D022 Pd₃Ta (space group I4/mmm) by RPBE (remark: not checked against measurements) → ballistic conductance per area (across the (001) plane) 0.431 ×10¹⁵ S/m², ballistic conductance per area (across the (100) plane) 0.496 ×10¹⁵ S/m², ballistic conductance per area (across the (110) plane) 0.536 ×10¹⁵ S/m², ballistic conductance per area (across the (101) plane) 0.481 ×10¹⁵ S/m², ballistic conductance per area (across the (111) plane) 0.524 ×10¹⁵ S/m², ballistic conductance per area (mean over all planes) 0.489 ×10¹⁵ S/m²
amorphous InGaZnO_x (In/Ga/Zn molar ratio 2/1/1), Zn atom (bonded to 4 O at 1.88 to 2.24 Å), defect-free, quenched sample 6 by r²SCAN with semicore states (remark: such values missed their lab check; a learned potential made the glass) → quadrupole coupling C_Q of ⁶⁷Zn 36.6 MHz
polar orthorhombic (Pca21) ZrO2 with Gd on 3.12% of the cation sites and Nb on 3.12% of the cation sites, stress-free, one quasi-random Zr30GdNbO64 cell, uniform polarization reversal through the tetragonal structure by HSE06 on r²SCAN+rVV10 geometries (remark: 4f levels left out) → computed band gap (at the transition state) 4.86 eV
Rh (space group Fm-3m), free-standing 1.76 nm thick (111) film, 8 atomic layers, with 8 N atoms/nm² adsorbed in an ordered layer on the top face by RPBE on rescaled r²SCAN geometries (remark: not checked against measurements; for the clean film: the relaxation wasn't fully converged) → adsorption energy per N atom (against ½ N2, negative if bound, without zero-point energy) 0.35 eV
F in place of one Ta atom 3.7 Å below the N-terminated ε-TaN(10-11) surface, F relaxes off the site by BEEF-vdW on rescaled rev-vdW-DF2 geometries (remark: the same calculation in rev-vdW-DF2 missed its lab check on pure metals; metastable, as a structure with a displaced host atom lies lower) → substitution energy (F taken from gaseous HF minus ½ H2, Ta returned to solid Ta) 3.40 eV
polar o-ZrO₂ co-doped with cation-site Gd (3.12%) and anion-site F (1.56%), stress-free, one quasi-random Zr31GdO63F cell, single domain, axis 1 the long one and 3 along the polarization as counted from fluorite by r²SCAN+rVV10 (remark: not checked against measurements) → elastic constant C11 368 GPa, elastic constant C22 382 GPa, elastic constant C33 368 GPa, elastic constant C23 125 GPa, elastic constant C13 109 GPa, elastic constant C12 145 GPa
the reaction Al(hfac)(CH3)2* → Al(hfac)(CH3)* + CH3* on Ru(0001), hfac: hexafluoroacetylacetonate by rev-vdW-DF2 (remark: this method missed its lab check) → activation barrier from the adsorbed reactant 0.09 eV, energy of the transition state relative to the gas-phase reactant -2.66 eV
Co(CO)₄(a) → Co(CO)₃(a) + CO(a), CoSi(100), Co/Si termination by harmonic transition-state theory on rev-vdW-DF2 (remark: this method missed its lab check on barriers; it probably has a faster way to split; no saddle was found on the path; a reactant or product has no intact minimum) → log10 of the backward rate constant in s⁻¹ (300 °C, per site at unit coverages) -1.2
hydroxylated (-111) surface of monoclinic HfO₂ with 2.3 terminal and 2.3 bridging OH groups per nm², C atom (in C4H10O3P; bonded to 2 H and 2 C; one of 2 alike) of reacted BuPO3H2 (split into C4H10O3P (on Hf) and H (on O)), coverage 0.76 per nm² by r²SCAN on r²SCAN+rVV10 geometries (remark: other products may be lower) → Bader charge of C (ground state) 0.08 e, Bader charge of C (with the core hole, counting its charge) -1.05 e, adsorbate's gain of Bader electrons with the core hole (which overstates the charge transfer) 0.08, range of the initial-state C 1s shifts over the like atoms (highest less lowest) 0.27 eV
hexagonal Ti₅Si₃ (space group P6₃/mcm), r2SCAN structure by r²SCAN + Boltzmann transport with a constant mean free path (remark: not checked against measurements) → transverse orbital magnetoresistance Δρ/ρ (averaged over three axes, with field times mean free path at 100 T nm) 1.0 %, transverse orbital magnetoresistance Δρ/ρ (averaged over three axes, with field times mean free path at 1000 T nm) 29 %, longitudinal orbital magnetoresistance Δρ/ρ (averaged over three axes, with field times mean free path at 100 T nm) 0.33 %, longitudinal orbital magnetoresistance Δρ/ρ (averaged over three axes, with field times mean free path at 1000 T nm) 7.8 %
hydrogen-free a-SiOC containing 9 at.% carbon (Si₄₂C₁₀O₆₄ cell), one HCl molecule, at one cell's lowest site, centred 3.31 Å from the nearest atom of the undisturbed glass, closest contact H to O 2.15 Å, at rest by r²SCAN+rVV10 (remark: the glass is a bond-switching model; for the intact gas, which may also react with the glass) → Bader charge of the molecule 0.01 e, bond length in the molecule 1.289 Å, largest displacement of an atom of the glass 0.03 Å, strain energy of the glass 0.02 eV
indium zinc oxide (amorphous, 1 In per 2 Zn), In atom (bonded to 6 O at 2.09 to 2.36 Å), defect-free, quenched sample 1 by r²SCAN with semicore states (remark: such values missed their lab check, which had only other elements; a learned potential made the glass) → quadrupole coupling C_Q of ¹¹⁵In 284 MHz
reaction In(OAc)₂(g) + e⁻ → In(OAc)(g) + OAc⁻(g) by PBE0-D3(BJ)//ωB97X-D3(BJ) (remark: not checked against measurements) → thermochemical threshold energy at 0 K -1.03 eV
hexagonal Sn₃Zr₅P (space group P6₃/mcm), r2SCAN structure by r²SCAN+SOC + Boltzmann transport with a constant relaxation time (remark: the same calculation in r2SCAN missed its lab check on Hall coefficients for a constant mean free path; a component's sign depends on the scattering that is assumed) → ordinary weak-field Hall coefficient at 295 K (negative if electron-like) (field along a) 6.09 ×10⁻¹⁰ m³/C, ordinary weak-field Hall coefficient at 295 K (negative if electron-like) (field along c) -4.15 ×10⁻¹⁰ m³/C, ordinary weak-field Hall coefficient at 295 K (negative if electron-like) (averaged over directions) 2.68 ×10⁻¹⁰ m³/C
Cu2O(100) with 5.6 bridging OH per nm² (a model of copper's native oxide), reaction O-H* + AlMe2(OiPr) → O-AlMe2* + iPrOH (AlMe2(OiPr) = isopropoxodimethylaluminium), 1.43 nm² cell, gas at 10 Pa by transition-state theory on optB88-vdW//r²SCAN+rVV10 (remark: not checked against measurements) → Arrhenius activation energy of desorption of the gaseous product (250 °C) 1.22 eV, log10 of the rate constant of desorption of the gaseous product in s⁻¹ (250 °C) 5.6
clean Si(001)-(2×1) with a top layer of Ge, reaction GeH4(g) → GeH3* + H* (dissociative adsorption) at the two atoms of one dimer (bare Ge and bare Ge), 2.36 nm² cell by r²SCAN+rVV10 → Ge-Ge distance at the transition state (a bond that the reaction forms) 2.89 Å, H-Ge distance at the transition state (a bond that the reaction forms) 1.66 Å, Ge-H distance at the transition state (a bond that the reaction breaks) 1.86 Å, lower bound on the transition state's imaginary frequency 302 cm-1
amorphous In-Ga-Zn oxide (In:Ga:Zn = 1:3:2), O atom (bonded to 1 In and 2 Ga; 2.78 Å from the defect) at interstitial H (charge -1; as H on metal; nearest metals Zn at 1.9 Å, In at 1.9 Å, Ga at 2.6 Å, In at 2.8 Å and Zn at 2.8 Å) by DFT-r2SCAN (remark: not checked against measurements; a learned potential made the glass; usually not the lowest form at this charge; includes a lasting rearrangement of the glass; without the cell's charged background, about 0.2 eV higher per unit of positive charge; with the core hole its sign may differ) → initial-state O 1s binding-energy shift (relative to its element's mean in the defect-free film) -0.78 eV, initial-state O 1s binding-energy shift (relative to the same atom without the defect) -0.04 eV
the reaction cyclo[CH(SiCl3)CHCHCHCH]* → cyclo[CH(SiCl2)CHCHCHCH]* + Cl* on Si-terminated C49-TiSi2(021) (axes a < c < b) by rev-vdW-DF2 (remark: this method missed its lab check; DFT didn't follow the whole path) → activation barrier from the adsorbed reactant 0.67 eV, energy of the transition state relative to the gas-phase reactant -0.54 eV
monoclinic ZrHfO₄ (space group Pc), Co(Hf) center, net spin 2 μB at charge +1 and 3 μB at charge 0, in a metastable form at charge 0 by HISS + one-dimensional multiphonon theory with HSE06 coupling (remark: the same atoms are lower as another defect; a lower electronic state was found; the host also self-traps holes; from an extrapolated curve; such values missed their lab check badly, and real capture can be far faster) → direct multiphonon capture cross-section at 300 K (hole capture at charge 0) 5.3e-15 cm²
antiperovskite Sc3InC (space group Pm-3m), r2SCAN structure by DFT-HSE06 (remark: its Fermi surface is small, so slight doping could change this greatly) → mean Fermi velocity 3.36 ×10⁵ m/s
β-Ga2O3 (C2/m) with Zr on 1.67% of the Ga sites (6.3×10²⁰ cm⁻³), periodic array of neutral dopants, site beside 6 O, at the undoped r2SCAN lattice, no spin-orbit coupling by DFT-r2SCAN (remark: the same calculation in HSE06 missed its lab check) → computed change in the band gap on doping (between the host-like band edges) 0.052 eV
inward diffusion of N at the ferromagnetic Co(0001) surface, 2.1 N atoms/nm², from its most stable site up to 2.15 Å deep to that 2.15 to 4.3 Å deep by RPBE on rescaled rev-vdW-DF2 geometries → overall barrier (without zero-point energy) 1.35 eV
amorphous Si₃N₄ film surface with NH₂ and NH site densities of 4.3 and 4.3 nm⁻², respectively, reaction [C11H19O2]* + MoCl5 → Cl* + [C11H19O2]MoCl4 at a full inhibitor layer of 2,2,6,6-tetramethyl-3,5-heptanedione (enol) (bound by Hthd + NH2* → C11H19O2* + NH3; 1.7 per nm²), 1.16 nm² cell by rev-vdW-DF2//r²SCAN+rVV10 (remark: not checked against measurements; a structure isn't fully relaxed; from a constrained structure, not a true saddle; its edge-sharing tetrahedra may be unusually reactive; its electronic state is in doubt; one patch of a glass that a learned potential made; the slab has a lower form) → activation barrier (from the adsorbed state) 5.22 eV
amorphous SiO2 with 4.1 OH per nm², reaction O-H* + Mo(cht)(CO)3 → O-Mo(CO)3(cht·H)* (Mo(cht)(CO)3 = tricarbonyl(cycloheptatriene)molybdenum) at a full inhibitor layer of trimethoxy(propyl)silane (bound by Si(nPr)(OMe)3 + H* → SiC5H13O2* + CH4O; 2.8 per nm²), less one molecule per cell,, 1.45 nm² cell by optB88-vdW//r²SCAN+rVV10 (remark: not checked against measurements; an unconfirmed saddle; one patch of a glass that a learned potential made; the slab has a lower form) → transition-state energy (relative to the separated reactants) 0.25 eV, activation barrier (from the adsorbed state) 1.48 eV, shift of the transition-state energy by the inhibitor (inhibited less uninhibited surface, each at its best site) 0.51 eV
reaction Ga(OH₂)(g) + e⁻ → Ga⁺(g) + H₂O(g) + 2e⁻ by CCSD(T)//ωB97X-D3(BJ) (remark: not checked against measurements) → thermochemical threshold energy at 0 K 6.13 eV
single I-for-Si substitution in the terminating Ni/Si plane of NiSi(010), axes b < a < c, I relaxes off the site by RPBE on rescaled rev-vdW-DF2 geometries (remark: the same calculation in rev-vdW-DF2 missed its lab check on pure metals) → substitution energy (I taken from gaseous HI minus ½ H2, Si returned to solid Si) -0.73 eV, segregation energy (from the like site 5.0 Å deep, negative if this site is favored) -4.77 eV
gas-phase dissociation ZrH(NHMe)3⁻ → Zr(NHMe)3 + H⁻ by ωB97M-V//ωB97X-D3(BJ) (remark: not checked against measurements; the ion is at best metastable) → dissociation energy at 0 K 2.18 eV
amorphous InGaZnO_x (In/Ga/Zn molar ratio 5/1/6), O atom (bonded to 4 Zn; 3.05 Å from the defect) at an O vacancy holding one H (charge -1; as H on metal; the missing O was bonded to 2 In and 2 Zn; nearest metals Zn at 1.9 Å, In at 2.1 Å, In at 2.1 Å, Zn at 2.5 Å and In at 3.2 Å) by DFT-r2SCAN (remark: not checked against measurements; a learned potential made the glass; it may ionize in a larger cell; metals trap two of the electrons, and in HSE06 such forms are almost never as stable as charge +1; without the cell's charged background, about 0.2 eV higher per unit of positive charge; with the core hole its sign may differ) → initial-state O 1s binding-energy shift (relative to its element's mean in the defect-free film) 0.14 eV, initial-state O 1s binding-energy shift (relative to the same atom without the defect) 0.15 eV
N adatom on clean α-MoO₃(010), coverage 0.77 per nm², reacted: NO (with O from the surface, on Mo) by RPBE-D3//r²SCAN+rVV10 (remark: not checked against measurements; other products may be lower) → reactive adsorption energy from the gas (negative if exothermic) -3.00 eV
rutile SnO₂ (space group P4₂/mnm), F(O)–v(Sn), in its lowest form at each charge by DD-r²SCAN (remark: not checked against measurements) → relaxation volume (charge -3, Fermi level at the valence band top) 8.4 Å³, relaxation volume (charge -3, Fermi level at the conduction band bottom) -17.5 Å³, slope of the formation energy with tensile biaxial strain in the (001) plane (charge -3, Fermi level at the valence band top) -202 meV/%, slope of the formation energy with tensile strain under uniaxial stress along [100] (charge -3, Fermi level at the valence band top) -40 meV/%
Ge dangling bond backed by two Si and one Ge near the interface of SiO₂ on relaxed Si₀.₂₅Ge₀.₇₅(001), 1.4 Å into the Si0.25Ge0.75 from interface 1, total charge 0, reaction: Ge• + H2 → Ge-H + H by DFT-r2SCAN (remark: one path at one site in one model; the released atom ends up bonded, not free; the same calculation in HSE06 missed its lab check) → forward barrier 1.35 eV, reverse barrier 1.13 eV, reaction energy (final less initial state) 0.22 eV
isolated neutral Tc–Pb atom pair, lowest electronic state found, classical scattering by the repulsive part of the potential, by centre-of-mass energy by scalar-relativistic r²SCAN (remark: not checked against measurements) → momentum-transfer cross section (at 100 eV) 5.73 Å², momentum-transfer cross section (at 300 eV) 3.68 Å², momentum-transfer cross section (at 1000 eV) 2.11 Å², momentum-transfer cross section (at 3000 eV) 1.18 Å²